[r2SCAN meta-GGA] RaSn(010) slab (Cmcm): surface energy per unit area = 0.27 J/m^2